First-principles data

When ScPt5Sb [P4/mmm] is calculated with HISS+SOC, the calculated band gap is 0.0 eV.
When tetragonal Cs<sub>2</sub>SCl<sub>2</sub>Br<sub>4</sub> [I4/mmm, no. 139] (on the lattice of Cs2SeCl2Br4) is calculated with HLE16, the calculated band gap is 2.1 eV.
When trigonal Ti<sub>2</sub>TaSe<sub>2</sub>Te<sub>4</sub> [P3m1, no. 156] is calculated with rVV10, the formation energy is -0.6 eV/atom.
We ran HSE06 on trigonal Nb<sub>2</sub>Ta<sub>4</sub>Mo<sub>3</sub> [P-3m1, no. 164] (remark: doubtful: it includes the strain energy of another functional's geometry) and found that its formation energy is -0.1 eV/atom.